Simulation summary

PBEsol ΔSCF on r²SCAN+rVV10 geometries run on hydroxyl-terminated monoclinic HfO₂ (1̄11) (terminal OH: 2.3 nm⁻², bridging OH: 2.3 nm⁻², H₂O: 2.3 nm⁻²), O atom (in C9H21O3Ti; bonded to C and Ti; one of 2 alike) of the adsorbed product of the step O-H* + Ti(OiPr)4 → O-Ti(OiPr)3* + iPrOH, coverage 0.76 per nm² (remark: not checked against measurements; the product may have lower forms) finished: ΔEB(O 1s) relative to O bonded to C and Ti in the free TTIP molecule = -0.56 eV
r²SCAN ΔSCF on HSE06 geometries run on SiO₂-on-silicon system with (001) substrate orientation, O atom (bonded to 1 P at 1.64 Å and 1 Si at 1.64 Å with an angle of 152°; bonded to the added P; 0.7 Å into the Si from the interface) at a Si dangling bond (backed by two Si and one O) with P in place of the Si (charge 0; 1.1 Å into the Si from the interface) in a stack (remark: atoms' shifts narrowly missed their lab check; one small model of the interface; includes this model's interface dipole) finished: O 1s XPS peak shift toward higher binding energy from the average position inside the amorphous SiO₂ before the defect is introduced = -1.26 eV
r²SCAN ΔSCF run on amorphous indium-zinc oxide (2:1 In:Zn), O atom (neighbours In at 2.15 Å (which has 6 O), In at 2.17 Å (5 O), In at 2.28 Å (6 O), In at 2.37 Å (5 O); 2.5 Å from the defect) at an O vacancy (charge +2; the missing O was bonded to 3 In; nearest metals In at 2.3 Å, In at 2.7 Å, In at 2.8 Å, Zn at 2.9 Å and Zn at 3.0 Å) (remark: not checked against measurements; a learned potential made the glass; includes a lasting rearrangement of the glass; without the cell's charged background, about 0.2 eV higher per unit of positive charge) finished: O 1s BE shift vs. mean O BE of the defect-free film = -0.08 eV
r²SCAN ΔSCF run on wurtzite beryllium oxide (space group P6₃mc), beryllium vacancy neighboring a fluorine-for-oxygen substitution, charge -1, atom: O with 3 Be at 1.54 to 1.55 Å, 1.8 Å from the defect (remark: such values missed their lab check) finished: binding-energy shift of the O 1s photoemission peak from its position in the defect-free material = -2.20 eV, initial-state contribution to the O 1s core-level shift relative to the perfect crystal = -2.29 eV, final-state contribution to the O 1s core-level shift relative to the perfect crystal = 0.09 eV
r²SCAN ΔSCF on HSE06+D3(BJ) geometries run on amorphous SiO2 on monolayer MoS2, O atom (bonded to 3 Si at 1.76 to 1.80 Å; 4.4 Å from the defect's centre; 5.5 Å into the amorphous SiO2 from the interface) at an O vacancy (charge +2; 1.8 Å into the amorphous SiO2 from the interface) in a stack (remark: atoms' shifts narrowly missed their lab check; one small model of the interface; includes a wider rearrangement of the stack) finished: O 1s core-level shift relative to the same atom in the defect-free structure = 3.26 eV
PBEsol ΔSCF on HSE06 geometries run on amorphous Al₂O₃ on an amorphous In₃GaZn₂O₈ substrate, O atom (bonded to 1 H at 0.99 Å, 1 Al at 1.99 Å, 1 Zn at 2.07 Å and 1 In at 2.39 Å; bonded to the added H; 0.7 Å into the amorphous In3GaZn2O8 from the interface) at an In vacancy with added 2 H (charge +1; 1.5 Å into the amorphous In3GaZn2O8 from the interface) in a stack (remark: atoms' shifts narrowly missed their lab check; one small model of the interface; includes a wider rearrangement of the stack) finished: O 1s core-level shift relative to the same atom in the defect-free structure = 1.67 eV, O 1s core-level shift in the initial-state approximation, with respect to the same atom in the absence of the defect = 1.08 eV, final-state term of ΔEB(O 1s) relative to the same atom in the defect-free model = 0.59 eV
r²SCAN ΔSCF run on tetragonal germanium dioxide, platinum-for-germanium substitution, charge 0, atom: O with 2 Ge at 1.86 to 1.89 Å and 1 Pt at 1.98 Å, 2.0 Å from the defect (remark: such values missed their lab check) finished: binding-energy shift of the O 1s photoemission peak from its position in the defect-free material = -0.01 eV, initial-state contribution to the O 1s core-level shift relative to the perfect crystal = 0.22 eV, final-state contribution to the O 1s core-level shift relative to the perfect crystal = -0.23 eV
HSE06 ΔSCF on r²SCAN geometries run on amorphous indium-zinc oxide (1:5 In:Zn), O atom (neighbours Zn at 1.91 Å (which has 3 O), Zn at 1.93 Å (4 O), Zn at 2.02 Å (4 O), Zn at 2.03 Å (4 O)), defect-free, quenched sample 4 (remark: not checked against measurements; a learned potential made the glass) finished: O 1s BE shift vs. mean O BE of the defect-free film = 0.22 eV
HSE06 ΔSCF on r²SCAN+rVV10 geometries run on bare InP(110), O atom (bonded to Ru, and to P of the surface; one of 2 alike) of intact adsorbed RuO4, coverage 0.68 per nm² (remark: not checked against measurements; partly dissociated, with a bond stretched by over 18%; at best metastable, as a reacted form is lower) finished: O 1s binding energy shift relative to O bonded to Ru in gas-phase RuO₄ = -4.45 eV
r²SCAN ΔSCF run on monoclinic zirconia (space group P2₁/c), lanthanum-for-zirconium substitution neighboring a chlorine-for-oxygen substitution, charge 0, on the O site with 3 Zr at 2.05 to 2.16 Å, atom: O with 2 Zr at 1.98 to 2.14 Å and 1 La at 2.25 Å, 2.2 Å from the defect (remark: such values missed their lab check) finished: O 1s BE shift referenced to the same crystallographic site in the pristine host = -0.27 eV, O 1s core-level shift with respect to the site-averaged pristine bulk value = -0.50 eV, initial-state contribution to the O 1s core-level shift relative to the same site in the perfect crystal = -0.28 eV, final-state relaxation contribution to the O 1s BE shift from the perfect-lattice value at the same site = 0.01 eV
r²SCAN ΔSCF on HSE06 geometries run on SiO2 on relaxed Si0.25Ge0.75(001), O atom (bonded to 2 Si at 1.61 Å with an angle of 135°; 3.5 Å from the defect's centre; 2.2 Å into the amorphous SiO2 from the interface) at a Ge dangling bond (backed by two Ge and one Si) with added F (charge 0; 0.2 Å into the amorphous SiO2 from the interface) in a stack (remark: atoms' shifts narrowly missed their lab check; one small model of the interface; the alloy is an ordered stand-in) finished: O 1s XPS peak shift toward higher binding energy from the average position inside the amorphous SiO₂ before the defect is introduced = -0.58 eV
r²SCAN ΔSCF on r²SCAN+rVV10 geometries run on Cl/Si₀.₅Ge₀.₅(100)-(2×1) with two Cl per dimer, one on each atom, O atom (bonded to 2 Si of the surface) of reacted N2O (split into N2 (with no bond to the surface) and O (on Si)), coverage 0.82 per nm² (remark: not checked against measurements; one random arrangement of the alloy; other products may be lower) finished: O 1s binding energy shift relative to O bonded to N in gas-phase N₂O = -4.64 eV, O 1s CLS in the initial-state approximation, relative to O bonded to N in isolated N₂O molecules = -1.16 eV, core-hole screening part of the O 1s CLS relative to O bonded to N in an isolated N₂O molecule = -3.48 eV
r²SCAN ΔSCF on HSE06 geometries run on SiO2 on GaN(1-100), O atom (bonded to 2 Si at 1.66 to 1.85 Å and 1 Ga at 1.93 Å; 4.0 Å from the defect's centre; 0.5 Å into the amorphous SiO2 from the interface) at an O vacancy (charge +2; 1.4 Å into the amorphous SiO2 from the interface) in a stack (remark: atoms' shifts narrowly missed their lab check; one small model of the interface; not converged with the cell's size) finished: O 1s XPS peak shift toward higher binding energy from the average position inside the amorphous SiO₂ before the defect is introduced = 1.07 eV
r²SCAN ΔSCF on HSE06 geometries run on HfO2 on Si(001), O atom (bonded to 3 Hf at 2.05 to 2.28 Å; 4.0 Å from the defect's centre; 2.8 Å into the amorphous HfO2 from the interface) at an O vacancy with added 2 H (charge 0; at the interface) in a stack (remark: atoms' shifts narrowly missed their lab check; one small model of the interface) finished: O 1s core-level shift relative to the same atom in the defect-free structure = -0.01 eV
LAK ΔSCF on r²SCAN geometries run on amorphous multicomponent oxide with In, Ga and Zn cations in a mole ratio of 1:4:1, O atom (neighbours Ga at 1.84 Å (which has 4 O), Ga at 1.87 Å (4 O), Zn at 2.00 Å (4 O), In at 2.34 Å (5 O)), defect-free, quenched sample 5 (remark: not checked against measurements; a learned potential made the glass) finished: O 1s BE shift vs. mean O BE of the defect-free film = 0.92 eV
HSE06 ΔSCF on r²SCAN geometries run on amorphous In-Ga-Zn oxide (In:Ga:Zn = 4:1:1), O atom (neighbours In at 2.03 Å (which has 5 O), In at 2.12 Å (5 O), In at 2.16 Å (5 O); 2.71 Å from the defect) at an O vacancy holding one H (charge +1; as H on metal; the missing O was bonded to 3 In; nearest metals In at 2.1 Å, In at 2.3 Å, In at 2.5 Å, In at 3.1 Å and In at 3.2 Å) (remark: not checked against measurements; a learned potential made the glass; without the cell's charged background, about 0.2 eV higher per unit of positive charge) finished: O 1s BE shift vs. mean O BE of the defect-free film = -0.47 eV
r²SCAN ΔSCF on HSE06 geometries run on amorphous Al₂O₃ on an amorphous SiO₂ substrate, O atom (bonded to 1 Si at 1.61 Å and 1 Al at 1.75 Å with an angle of 118°; 2.4 Å from the defect's centre; 0.4 Å into the amorphous SiO2 from the interface) at an O vacancy with added H (charge -1; 1.4 Å into the amorphous Al2O3 from the interface) in a stack (remark: atoms' shifts narrowly missed their lab check; one small model of the interface; includes a wider rearrangement of the stack) finished: O 1s core-level shift relative to the same atom in the defect-free structure = -0.52 eV
HSE06 ΔSCF on r²SCAN geometries run on amorphous Ga-Zn oxide (Ga:Zn = 1:1), O atom (neighbours Ga at 1.80 Å (which has 4 O), Zn at 1.93 Å (4 O), Zn at 1.93 Å (4 O); 3.3 Å from the defect) at an O vacancy holding one H (charge -1; as H on metal; the missing O was bonded to 2 Ga and 1 Zn; nearest metals Ga at 1.9 Å, Zn at 2.1 Å, Ga at 2.6 Å, Zn at 3.0 Å and Zn at 3.1 Å) (remark: not checked against measurements; a learned potential made the glass; metals trap two of the electrons; without the cell's charged background, about 0.2 eV higher per unit of positive charge) finished: O 1s BE shift vs. mean O BE of the defect-free film = -0.32 eV
HSE06 ΔSCF run on amorphous ZrO₂ on an amorphous Al₂O₃ substrate, O atom (bonded to 3 Zr at 2.06 to 2.15 Å; 2.4 Å from the defect's centre; 1.2 Å into the amorphous ZrO2 from the interface) at an O vacancy (charge 0; 0.9 Å into the amorphous Al2O3 from the interface) in a stack (remark: atoms' shifts narrowly missed their lab check; one small model of the interface; includes a wider rearrangement of the stack) finished: O 1s XPS peak shift toward higher binding energy from the average position inside the amorphous ZrO₂ before the defect is introduced = -0.01 eV
PBEsol ΔSCF on HSE06 geometries run on SiO₂ film on (11̄00)-oriented 4H-SiC, O atom (bonded to 2 Si at 1.64 Å with an angle of 137°; 3.6 Å from the defect's centre; 4.7 Å into the amorphous SiO2 from the other interface) at interstitial C (charge 0; 5.7 Å into the amorphous SiO2 from the interface) in a stack (remark: atoms' shifts narrowly missed their lab check; one small model of the interface) finished: O 1s XPS peak shift toward higher binding energy from the average position inside the amorphous SiO₂ before the defect is introduced = 0.13 eV, O 1s core-level shift in the initial-state approximation, relative to the average for atoms inside the amorphous SiO₂ in the absence of the defect = 0.14 eV, final-state contribution to the O 1s core-level shift relative to the mean line inside defect-free amorphous SiO₂ = -0.01 eV
HSE06 ΔSCF run on Si(001)/SiO₂/ZrO₂ stack, O atom (bonded to 2 Si at 1.59 to 1.67 Å with an angle of 138°; 1.6 Å from the defect's centre; 0.1 Å into the Si from the Si/SiO2 interface at the channel's lower face) at a Si dangling bond (backed by two Si and one O) (charge +1; 1.0 Å into the Si from the Si/SiO2 interface at the channel's lower face) in a stack (remark: atoms' shifts narrowly missed their lab check; one small model of the interface; includes this model's interface dipole) finished: O 1s binding energy shift with respect to the average peak position within the amorphous SiO₂ on top of the channel without the defect = -0.45 eV
r²SCAN ΔSCF run on HfZrO4 (space group Pc), Pt on Hf's site, polar orthorhombic phase, Hf and Zr in alternate (001) planes, charge -4, atom: O with 1 Pt at 2.03 Å, 2 Zr at 2.06 to 2.57 Å, 1 Hf at 2.10 Å and 2 O at 2.52 to 2.53 Å, 2.0 Å from the defect (remark: such values missed their lab check) finished: O 1s BE shift referenced to the same crystallographic site in the pristine host = -0.41 eV, O 1s core-level shift with respect to the site-averaged pristine bulk value = -0.63 eV, initial-state contribution to the O 1s core-level shift relative to the same site in the perfect crystal = -0.19 eV, final-state relaxation contribution to the O 1s BE shift from the perfect-lattice value at the same site = -0.22 eV
HSE06 ΔSCF on r²SCAN geometries run on amorphous In-Ga-Zn oxide (In:Ga:Zn = 2:3:1), hydroxyl's O at interstitial H (charge -1; with two electrons trapped on metals) (remark: a learned potential made the glass; without the cell's charged background, about 0.2 eV higher per unit of positive charge; some sites may ionize in a larger cell; some sites aren't minima in HSE06; some sites include a lasting rearrangement of the glass; most sites are probably less stable than at charge +1) finished: mean O 1s core-level binding-energy shift over 34 sites (relative to the O mean in the defect-free film) = 0.89 eV, XPS binding-energy shift of O 1s from the oxygen average in the defect-free film (lowest value among 34 sites) = -0.08 eV, highest O 1s core-level shift among 34 sites, relative to the mean O 1s binding energy of the defect-free film = 2.32 eV, O 1s XPS binding-energy shift from the element's average in the defect-free film (mean over the 3 sites 2-fold coordinated by Ga) = 1.24 eV, ΔBE(O 1s) vs. the defect-free film's O mean, avg. of the 6 sites bonded to 2 In + 1 Ga = 1.41 eV, ΔBE(O 1s) vs. the defect-free film's O mean, avg. of the 4 sites bonded to 2 In + 1 Zn = 0.63 eV
HSE06 ΔSCF run on amorphous HfO2 on amorphous SiO2, O atom (bonded to 1 H at 0.97 Å and 3 Hf at 2.27 to 2.39 Å; bonded to the added H; 2.3 Å into the amorphous HfO2 from the interface) at an O vacancy with added 2 H (charge +4; 0.3 Å into the amorphous HfO2 from the interface) in a stack (remark: atoms' shifts narrowly missed their lab check; one small model of the interface; includes a wider rearrangement of the stack; an unsure alignment; the passivant doesn't stay bonded at the defect) finished: O 1s XPS peak shift toward higher binding energy from the average position inside the amorphous HfO₂ before the defect is introduced = 2.93 eV
r²SCAN ΔSCF on HSE06 geometries run on Si(001)/SiO₂/Hf₀.₅Zr₀.₅O₂ stack, O atom (bonded to 1 H at 0.97 Å, 1 Si at 1.69 Å and 1 Zr at 2.21 Å; bonded to the added H; 0.6 Å into the amorphous SiO2 from the SiO2/Hf0.5Zr0.5O2 interface nearest the channel's lower face) at interstitial H (charge +1; 1.2 Å into the amorphous SiO2 from the SiO2/Hf0.5Zr0.5O2 interface nearest the channel's lower face) in a stack (remark: atoms' shifts narrowly missed their lab check; one small model of the interface; a final state kept from drawing electrons into an empty level) finished: O 1s core-level shift relative to the same atom in the defect-free structure = 3.31 eV
HSE06 ΔSCF run on relaxed Si₀.₇₅Ge₀.₂₅(001) capped with SiO₂, O atom (bonded to 2 Si at 1.62 to 1.68 Å with an angle of 116°; 3.0 Å from the defect's centre; 0.4 Å into the amorphous SiO2 from the interface) at a Ge dangling bond (backed by two Si and one Ge) (charge 0; spin moment 1 μB; 1.4 Å into the Si0.75Ge0.25 from the interface) in a stack (remark: atoms' shifts narrowly missed their lab check; one small model of the interface; the alloy is an ordered stand-in; the mean of any spin-split line) finished: O 1s core-level shift relative to the same atom in the defect-free structure = -0.03 eV
HSE06 ΔSCF on r²SCAN+rVV10 geometries run on hydroxylated anatase TiO2(001), with 4.7 terminal OH per nm², O atom (in C2H5O; bonded to C, and to Ti of the surface; accepting an H bond from O) of the adsorbed product of the step OH* + EtOH → OEt* + H2O, coverage 0.78 per nm² (remark: not checked against measurements; the real surface's full reconstruction is left out; the product may have lower forms) finished: O 1s core-level binding-energy shift from O bonded to H and C in ethanol vapor = -1.94 eV
HSE06 ΔSCF on r²SCAN geometries run on rock salt magnesium oxide, magnesium vacancy neighboring an aluminum-for-magnesium substitution, charge -1, atom: O with 1 Al at 1.90 Å and 4 Mg at 2.00 to 2.20 Å, 1.9 Å from the defect (remark: such values missed their lab check) finished: binding-energy shift of the O 1s photoemission peak from its position in the defect-free material = -0.55 eV
r²SCAN ΔSCF on HSE06 geometries run on amorphous HfO₂ on an amorphous Al₂O₃ substrate, O atom (bonded to 2 Al at 1.75 to 1.76 Å and 1 Hf at 2.11 Å; 2.4 Å from the defect's centre; 0.9 Å into the amorphous Al2O3 from the interface) at interstitial H (charge -1; 0.1 Å into the amorphous HfO2 from the interface) in a stack (remark: atoms' shifts narrowly missed their lab check; one small model of the interface; includes a wider rearrangement of the stack) finished: O 1s XPS peak shift toward higher binding energy from the average position inside the amorphous Al₂O₃ before the defect is introduced = 0.11 eV
HSE06 ΔSCF on r²SCAN geometries run on amorphous multicomponent oxide with In, Ga and Zn cations in a mole ratio of 1:3:6, O atom (neighbours Ga at 1.83 Å (which has 4 O), Zn at 1.85 Å (3 O), Zn at 2.01 Å (4 O); 2.59 Å from the defect) at an O vacancy (charge 0; the missing O was bonded to 2 Ga and 1 Zn; nearest metals Ga at 1.5 Å, Ga at 1.6 Å, Zn at 2.4 Å, Ga at 3.3 Å and Zn at 3.5 Å) (remark: not checked against measurements; a learned potential made the glass) finished: O 1s BE shift vs. mean O BE of the defect-free film = 0.02 eV
PBEsol ΔSCF on r²SCAN+rVV10 geometries run on unpassivated diamond (100) 2×1 with symmetric dimers, O atom (in C2H3O2; bonded to C, and to C of the surface; one of 2 alike) of reacted acetic acid (split into C2H3O2 (on C) and H (on C)), coverage 0.99 per nm² (remark: not checked against measurements; other products may be lower) finished: O 1s binding energy shift relative to O bonded to C in gas-phase AcOH = -0.65 eV
PBEsol ΔSCF on r²SCAN geometries run on Ti₃AlC–monoclinic HfO₂–Ti₃AlC junction with all three layers (001)-oriented, O atom (bonded to 2 Hf at 2.01 to 2.02 Å and 1 Ti at 2.11 Å; 2.9 Å from the defect's centre; 2.1 Å into the monoclinic HfO2(001) from the electrode's outer plane) at interstitial B (0.6 Å outside the electrode's outer plane) in a stack (remark: atoms' shifts narrowly missed their lab check; one small model of the interface; the stack's own moments are left out; the shift's zero is unsure by a few tenths of an eV) finished: O 1s BE shift (zero at the mean line of defect-free monoclinic HfO₂(001), 3–5.5 Å from the metal) = -0.96 eV, O 1s binding-energy shift excluding final-state screening, referenced to the average 3 to 5.5 Å from the metal in monoclinic HfO₂(001) without the defect = -0.56 eV, O 1s core-level shift due to final-state effects, taking as reference the mean line 3 to 5.5 Å from the metal in the defect-free monoclinic HfO₂(001) film = -0.40 eV